The reaction O-[C4H12NSi]* + Ti(NMe2)4 → O-Ti(NMe2)3* + [C4H12NSi]NMe2 (Ti(NMe2)4 = tetrakis(dimethylamido)titanium) at a full inhibitor layer of bis(dimethylamino)dimethylsilane (bound by SiMe2(NMe2)2 + H* → SiC4H12N* + C2H7N; 2.1 per nm²) on a-SiO2 with a surface OH coverage of 4.1 per nm² (A = 1.45 nm², P = 10 Pa) was studied in transition-state theory on optB88-vdW//r2SCAN+rVV10 (remark: not checked against measurements; an unconfirmed saddle; one patch of a glass that a learned potential made; the slab has a lower form; with estimated vibrations), where its log10 of the net rate per site in s⁻¹ at 150 °C, ignoring competing reactions equals -19.8, its log10 of the net rate per site in s⁻¹ at 250 °C, ignoring competing reactions equals -16.8 and its log10 of the net rate per site in s⁻¹ at 350 °C, ignoring competing reactions equals -14.6.